Simulation summary

1. alpha-trisilicon tetranitride, Ta_Si defect, 6c site, 4-fold coordinated by nitrogen, average site–N distance 1.74 Å: G0W0@r²SCAN + r²SCAN relaxation energies (remark: spin-orbit coupling matters here, and is left out; less sure for a partly filled d or f shell; a charge may not be stable; an unsure finite-size correction; the carriers may be the host's own; the host's gap may be too narrow; not converged with the cell's size; not checked against measurements) transition level above valence band (-3/-4) 6.30 eV